[r2SCAN+rVV10] F-43m AlP(110) on P21/m Bi2In4S9(100): work of interfacial separation = 0.775 J/m2, shortest nearest-neighbour distance across the interface = 2.27 Å, interfacial dipole = 0.530 eV
[r2SCAN+rVV10] CaC2S2O6F6 (R-3): volume = 14.5 Å^3/atom